Calculated properties

compound & symmetry & system & functional & remark & equilibrium activation energy for diffusion by the interstitial mechanism, relative to its most stable site [eV] \\
\hline
Hf (hafnium) & P63/mmc, hexagonal & beryllium impurity atoms dissolved & r2SCAN meta-GGA & this method missed its lab check & 1.72 \\